| crystal | space group | method | result |
|---|---|---|---|
| AgTaO3 | R-3c | HSE06 hybrid DFT | calculated min. direct gap 3.52 eV; calculated E_g (with SOC) 3.37 eV; calculated lowest direct bandgap including spin-orbit interaction 3.39 eV |
| CaRh2Zn2B | P4/mmm | r2SCAN meta-GGA | stiffness coefficient c11 302 GPa; stiffness coefficient c12 72.1 GPa; stiffness coefficient c13 54.9 GPa; stiffness coefficient c33 187 GPa; stiffness coefficient c44 45.2 GPa; stiffness coefficient c66 76.8 GPa |
| Ba2MnPdO6 | R-3m | r²SCAN+U shifted to the HSE06 gap | refractive index perpendicular to the c axis at 589 nm 3.40; index of refraction for c-polarized light (589 nm) 3.13 |
| Ba2TbAg5S6 | C2/m | r2SCAN meta-GGA | effective hole mass parallel to b 0.60 mₑ; hole effective mass at 23° from [10−1] 1.4 mₑ; hole effective mass at 11° from [101] 2.5 mₑ |